{"formula": "bare alpha-Al2O3 (0001)", "case": "surface Al atom (bonded to 3 O, and to Br of the adsorbate; 0.4 Å above the adsorbate-free surface's top heavy atom; one of 3 alike) beside intact adsorbed TiBr4, θ = 0.73 nm⁻²", "xc": "r²SCAN+rVV10", "remark": "partly dissociated, with a bond stretched by over 18%", "shortest bond length Al-O [Å]": 1.70, "longest bond length Al-O [Å]": 1.83, "bond length Al-Br (to the adsorbate) [Å]": 2.39}